First-principles data

Q³ α-cristobalite SiO$_2$(101) surface (4.9 SiOH nm⁻²), band of the rock of CH3 bonded to N (mixed with the antisymmetric deformation of CH3 bonded to N; the 2nd highest in wavenumber of 5 such; one mode per cell) at the reacting site after the step O-H* + SiMe2(NMe2)2 → O-SiMe(NMe2)2* + CH4, lateral cell size 1.6 nm²
functional: rev-vdW-DF2
remark: not checked against measurements; the product may have lower forms
infrared intensity (per cell, field normal to the surface): 0.4 km/mol

a-InGaZnO (In:Ga:Zn = 1:1:4), Zn atom (bonded to 4 O; 3.82 Å from the defect) at interstitial H (charge -1; as a hydroxyl; nearest metals Ga at 2.5 Å, Zn at 2.7 Å, In at 2.8 Å, Ga at 3.4 Å and Zn at 3.6 Å)
functional: r2SCAN
remark: such values missed their lab check; a learned potential made the glass; metals trap two of the electrons, and in HSE06 such forms are almost never as stable as charge +1; includes a lasting rearrangement of the glass; the sign means little, as η is near 1
quadrupole coupling C_Q of ⁶⁷Zn: 25.2 MHz
field-gradient asymmetry η: 0.91

amorphous InGaZnO$_4$ containing an O_i defect, charge 0, as a peroxide ion, with O bonded to In at 2.24 Å, In at 2.25 Å, In at 2.30 Å, and O bonded to Ga at 2.09 Å, Ga at 2.32 Å
functional: r2SCAN
remark: a learned potential made the glass
O-O bond length: 1.495 Å
highest harmonic wavenumber of the defect's atoms, with the host held: 825 cm-1
mean Bader charge of that O: -0.71 e

amorphous In-Ga-Zn oxide (In:Ga:Zn = 3:1:2), In atom (neighbours O at 2.04, 2.07, 2.07, 2.19 and 2.39 Å; nearest metal Ga at 2.89 Å; 4.41 Å from the defect) at an O vacancy holding two H (charge +1; as two H on metals; the missing O was bonded to 2 In, 1 Ga and 1 Zn; nearest metals In at 2.1 Å, In at 2.1 Å, Ga at 2.3 Å, Zn at 2.8 Å and Ga at 3.3 Å)
functional: HSE06 on r²SCAN geometries
remark: a learned potential made the glass; this method's Ga and In couplings were 30 to 70% too small in two measured radicals; the isotropic part lacks core polarization; this form is never the stable one in HSE06
isotropic ¹¹⁵In hyperfine coupling: 47.3 MHz
principal ¹¹⁵In hyperfine value (smallest in size): 42.5 MHz
principal ¹¹⁵In hyperfine value (middle in size): 42.7 MHz
principal ¹¹⁵In hyperfine value (largest in size): 56.7 MHz

polar orthorhombic (Pca21) Hf0.5Zr0.5O2 with S on 3.12% of the anion sites, fully relaxed, single Hf$_{16}$Zr$_{16}$O$_{62}$S$_2$ SQS
functional: r2SCAN
remark: not checked against measurements
mean optical permittivity: 5.09

Si–O bond-breaking reaction between the F⁻ ion and Si(OH)$_3$-OH under aqueous conditions, extra explicit waters: 3, etchant: 1 M, mechanism: associative
functional: r²SCAN-D4/SMD//B3LYP-D4
remark: this method missed its lab check; the change with temperature is unreliable
log10 of the Eyring rate per bond in s⁻¹ (80 °C, 1 mol/L of etchant): 1.9

AlN(0001) slab with a mixed top termination of 75% Al–NH$_2$ and 25% Al–NH$_3$, C atom (bonded to H, O and 2 C) of intact adsorbed AlMe2(OiPr), adsorption density 1.00 nm⁻²
functional: PBEsol ΔSCF on r²SCAN+rVV10 geometries
remark: its lab check passed, but had no case like this; the slab has an unscreened polarization field; the slab's own field lowers the top's lines by roughly 0.55 eV against the substrate's
core-level C 1s binding energy (from the vacuum level of the adsorbate-free surface, calibrated to one measured line): 290.39 eV

solid Hf(C13H14)(OMe)(Me) (C13H14 has SMILES CC(C)(c1ccc[cH-]1)c1ccc[cH-]1), molecular crystal, space group P21/c, 4 formula units per primitive cell, hypothetical packing copied from the Zr analogue
functional: rev-vdW-DF2
density: 1.976 g/cm³
lattice constant along the unique axis: 14.209 Å
lowest optical phonon wavenumber at Γ: 19 cm-1

a-InGaZnO (In:Ga:Zn = 1:1:2), In atom (bonded to 5 O; 3.29 Å from the defect) at interstitial H (charge -1; as a hydroxyl; nearest metals Zn at 2.3 Å, Zn at 2.3 Å, Ga at 2.5 Å, Ga at 2.8 Å and In at 3.0 Å)
functional: LAK on r²SCAN geometries
remark: such values missed their lab check, which had only other elements; a learned potential made the glass; metals trap two of the electrons, and in HSE06 such forms are almost never as stable as charge +1
quadrupole coupling C_Q of ¹¹⁵In: -158 MHz

adsorbate-free Mo (110) facet, C atom (bonded to H and 2 C, and to Mo of the surface; C-C 1.44 to 1.46 Å, C-surface Mo 2.20 Å; one of 3 alike) of intact adsorbed PhSH, adsorption density 0.89 nm⁻²
functional: RPBE ΔSCF on r²SCAN+rVV10 geometries
remark: not checked against measurements; at best metastable, as a reacted form is lower
core-level C 1s binding-energy shift (relative to C bonded to H and 2 C in gaseous PhSH, 1.39 and 1.39 Å from its heavy neighbours, after adding the adsorbate-free surface's work function): -1.73 eV

CH$_3$C(C)C(CH)CH$_3$(a) → CH$_3$C(C)CCH$_3$(a) + CH(a) on the (110) face of CsCl-prototype RuSi terminated by both Ru and Si
functional: harmonic transition-state theory on RPBE//rev-vdW-DF2
log10 of the forward rate constant in s⁻¹ (200 °C): 1.0
log10 of the forward rate constant in s⁻¹ (300 °C): 3.2
log10 of the forward rate constant in s⁻¹ (400 °C): 4.8
log10 of the backward rate constant in s⁻¹ (300 °C, per site at unit coverages): 5.5

GaN (space group No. 186), Cu_i at the I1 fault lying in the (0001) plane, charge state +1
functional: r2SCAN
Bader charge of Cu (on the lowest site in the fault): 0.45 e
distance from Cu to its nearest atom (on the lowest site in the fault): 2.006 Å
Bader charge of Cu (far from the fault): 0.46 e
distance from Cu to its nearest atom (far from the fault): 1.991 Å

Ir (space group No. 225), coherent twin interface on the (111) plane
functional: r2SCAN
remark: rough
expansion normal to the fault: 0.00 Å

substitutional N on the O site in amorphous In-Zn-O (In:Zn = 5:1), at an O site originally bonded to Zn at 2.04 Å, In at 2.27 Å, In at 2.32 Å, In at 2.43 Å, In at 2.53 Å
functional: HSE06 (relaxed in HSE06)
remark: a learned potential made the glass; not checked against measurements, and a related check on crystals missed; the RPA puts such levels lower in energy; one site in one model
transition level below conduction band (+1/-1): 0.35 eV

Si, Ga–Ga complex ($\mathrm{Ga_{Si}}$–$\mathrm{Ga_{Si}}$), charge -1, spin 1/2, about D3d symmetry, nucleus: Si with 4 Si at 2.36 Å, 4.39 Å from the atom with the most spin, mean of 6 alike
functional: r²SCAN on HSE06 geometries
net spin on the atom (in its Voronoi cell): -0.001 electrons

dissociative attachment of a free electron to RuO$_2$F$_2$ (gas phase, products RuO$_2$F⁻ and F)
functional: B2GP-PLYP-D3(BJ)//ωB97X-D3(BJ)
remark: not checked against measurements
thermochemical threshold energy at 0 K: 0.26 eV

Os on Pt's site in free-standing monolayer 1T-PtSe2
functional: r²SCAN+rVV10
remark: such values missed their lab check
transition level above valence band (+1/0): 0.08 eV
transition level below conduction band (+1/0): 1.49 eV
transition level relative to the vacuum level (+1/0): -5.87 eV
transition level above valence band (0/-1): 1.10 eV
transition level below conduction band (0/-1): 0.47 eV
transition level relative to the vacuum level (0/-1): -4.85 eV

aqueous reaction Si(OH)$_3$-NH$_2$ + F⁻ (Si–N cleavage, SiN_x cluster model), 1 further explicit water, etchant at 1 mol/L, associative path
functional: ωB97M-V/SMD//B3LYP-D4
remark: this method missed its lab check; with so few waters the separated reactants lie too high, so the etchant seems too reactive
electronic energy of the third intermediate relative to the separated reactants (adduct): -59.6 kJ/mol
electronic energy of the fourth transition state relative to the separated reactants (Si-N breaks): -50.9 kJ/mol
electronic energy of the product complex relative to the separated reactants: -88.6 kJ/mol

the reaction cyclo[CCHCHCHCH]* → CHCHCHCCH* on Si-terminated MnP-type RhSi(011) (axes b < a < c)
functional: harmonic transition-state theory on RPBE//rev-vdW-DF2
log10 of the forward rate constant in s⁻¹ (200 °C): -0.8
log10 of the forward rate constant in s⁻¹ (300 °C): 1.6
log10 of the forward rate constant in s⁻¹ (400 °C): 3.3
log10 of the backward rate constant in s⁻¹ (300 °C): 8.8

the reaction CHC(O)CHO* → CHC(O)CO* + H* on Cu(111)
functional: harmonic transition-state theory on optB88-vdW//rev-vdW-DF2
remark: the same calculation in rev-vdW-DF2 missed its lab check on barriers
log10 of the forward rate constant in s⁻¹ (200 °C): 2.9
log10 of the forward rate constant in s⁻¹ (300 °C): 4.8
log10 of the forward rate constant in s⁻¹ (400 °C): 6.0
log10 of the backward rate constant in s⁻¹ (300 °C, per site at unit coverages): 9.0

an NbOI2-type monolayer of NbOCl2, at -2% strain along the halogen-bridged axis with the other axis held, uniform polarization reversal at fixed lattice
functional: LDA
remark: not checked against measurements
switching barrier: 3.55 meV per 8-atom cell

gas-phase NH$_2$⁺ formation via e⁻ + B(NH$_2$)$_2$ → B(NH$_2$) + NH$_2$⁺ + 2e⁻
functional: B2GP-PLYP-D3(BJ)//ωB97X-D3(BJ)
remark: not checked against measurements
thermochemical threshold energy at 0 K: 15.06 eV

gas-phase reaction Pd(OAc)2 → Pd(OAc) + OAc
functional: ωB97M(2)//PBE0-D3(BJ)
remark: not checked against measurements
bond dissociation enthalpy at 298 K: 358.6 kJ/mol

hydrogenated amorphous silicon carbonitride (SiCN:H) with 21% H (modelled as Si46N32C26H28), one N2 molecule, at one cell's lowest site, centred 2.36 Å from the nearest atom of the undisturbed glass, closest contact N to H 2.20 Å
functional: r²SCAN on r²SCAN+rVV10 geometries
remark: not checked against measurements; the glass is a bond-switching model; for the intact gas, which may also react with the glass
solution energy (from the free gas, negative if bound): 0.01 eV